Calculated properties

With r2SCAN+rVV10, we obtain for MeSH adsorbed on fluorinated monoclinic HfO2(-111), with 18.3 F per nm² (coverage 0.76 per nm², intact) (remark: not checked against measurements; the surface is metastable, as it has a lower form; a bond of the surface opens) an adsorption energy (negative if bound) of -0.91 eV.
Calculations on AlCl3 on the bare surface of amorphous InGaZnO4 (coverage 0.86 per nm², intact) with rev-vdW-DF2//r2SCAN+rVV10 (remark: not checked against measurements; one small patch, and a learned potential made the glass; counts from the monomer, though the vapour can be largely dimers) yield an adsorption energy (negative if bound) of -3.36 eV.
Calculations on HCOOH adsorbed on amorphous Al2O3 with 7.2 F per nm² (coverage 0.90 per nm², intact) with RPBE-D3//r2SCAN+rVV10 (remark: not checked against measurements; one small patch, and a learned potential made the glass; the surface is metastable, as it has a lower form) yield an adsorption energy (negative if bound) of -1.42 eV.
Calculations on SiMeCl3 adsorbed on a free monolayer of MoS2 (coverage 0.72 per nm², intact) with r2SCAN+rVV10 in VASP (remark: not checked against measurements) yield an adsorption energy (negative if bound) of -0.39 eV.
With HSE06-D3//r2SCAN+rVV10, we obtain for MeOH adsorbed on fluorinated anatase TiO2(101), with 5.2 terminal F and 5.2 bridging F per nm² (coverage 0.86 per nm², intact) (remark: not checked against measurements) an adsorption energy (negative if bound) of -0.45 eV.
Calculations on SiH4 coadsorbed with acac on Ru(0001) (acac preadsorbed at 2.5 nm⁻²) (1.59 nm² cell, acac: acetylacetonate) with RPBE//rev-vdW-DF2 (remark: the same calculation in rev-vdW-DF2 missed its lab check on clean surfaces; an adsorbed state may be short-lived; only a state on top of the layer, and a chemisorbed one may have been missed; it may split as it lands) yield an adsorption energy (negative if bound) of 0.12 eV.
Calculations on MoO2I adsorbed on Mo(110) precovered with 10.7 O per nm² (1.12 nm² cell) with rev-vdW-DF2 (remark: this method missed its lab check on clean surfaces; the layer rearranges into a higher form than its reference, and a lower one may exist; the layer has a lower arrangement that the search missed) yield an adsorption energy (negative if bound) of -4.22 eV.
With ωB97M-V//r2SCAN+rVV10, we obtain for EtCOOH adsorbed on Si(100)-(2×1), with one H on each dimer atom (coverage 0.85 per nm², intact) (remark: not checked against measurements; at best metastable, as a reacted form is lower in r2SCAN+rVV10) an adsorption energy (negative if bound) of -0.44 eV.
Calculations on atomic N adsorbed on bare α-quartz SiO2(0001), closed by siloxane bridges (coverage 0.70 per nm²) with ωB97M-V//r2SCAN+rVV10 (remark: not checked against measurements; at best metastable, as a reacted form is lower in r2SCAN+rVV10) yield an adsorption energy (negative if bound) of -0.06 eV and an adsorption energy (against half a free N2 molecule) of 4.95 eV.
With rev-vdW-DF2, we obtain for Co(CH2CHCH2)(CO)3 adsorbed on Co/Si-terminated CoSi(100) precovered with 3.8 CO per nm² (1.56 nm² cell) (remark: this method missed its lab check on clean surfaces) an adsorption energy (negative if bound) of -2.20 eV.
Calculations on acetylacetone (enol) adsorbed on β-Si3N4(0001) with 6.0 NH2 and 6.0 NH per nm² (coverage 0.67 per nm², intact) with RPA@PBEsol//r2SCAN+rVV10 (remark: not checked against measurements; at best metastable, as a reacted form is lower in r2SCAN+rVV10) yield an adsorption energy (negative if bound) of -0.39 eV.
Calculations on H2 on the hydroxylated (-111) facet of monoclinic-phase ZrO2 bearing 4.5 bridging OH nm⁻² (coverage 0.75 per nm², intact) with r2SCAN+rVV10 (remark: not checked against measurements) yield an adsorption energy (negative if bound) of -0.18 eV.